Computed values

r²SCAN+rVV10 gives GaSi$_2$Sb (space group No. 113) a magnetic moment of 0.00 μB/atom.

In the lab, NbO2 (I41/a) shows a formation enthalpy of -796.2 kJ/mol (298 K). r²SCANh gives NbO$_2$ (space group No. 139) a formation energy of -2.61 eV/atom.

r2SCAN meta-GGA gives post-spinel NaRu$_2$O$_4$ a shear modulus of 70 GPa and a Young's modulus of 186 GPa.

r2SCAN meta-GGA gives WCoNi2 (space group Pmmn) a volume of 11.6 Å³/atom.

r2SCAN meta-GGA predicts that Sc2InN2 (space group P-3m1) has a formation energy of -1.27 eV/atom.

r2SCAN meta-GGA predicts that MgMoO (space group Ima2) has a formation energy of -1.07 eV/atom.

r2SCAN meta-GGA gives Ti$_2$VAl (space group No. 63) a shear modulus of 65 GPa and a Young's modulus of 166 GPa.

r2SCAN meta-GGA predicts that BaV$_3$NS$_4$ (space group No. 1) has a magnetic moment of 0.00 μB/atom.

r2SCAN meta-GGA predicts that TaMn7Ni8As8 (space group R3m) has a density of 7.55 g/cm³, an energy above competing phases of 37 meV/atom, a cohesive energy of 4.17 eV/atom and a states at Fermi level of 0.21 per eV per atom.

r²SCAN+rVV10 predicts that AuSbTe$_3$ (space group No. 2) has a volume of 28.9 Å³/atom.

r²SCAN+rVV10 predicts that TiP$_3$N$_6$ (space group No. 15) has a density of 3.53 g/cm³, an energy above competing phases of 31 meV/atom, a cohesive energy of 5.21 eV/atom and a states at Fermi level of 0.05 per eV per atom.

r²SCAN+DMFT at 600 K with a fixed double counting predicts that Mn$_2$GaC (space group No. 166) (double counting: fixed, bands: r2scan, kelvin: 600) has a magnetic ions' share of the states at the poorer edge of the gap by DMFT, taken as 0 if there is no gap or a wide band sets it of 0.00 %.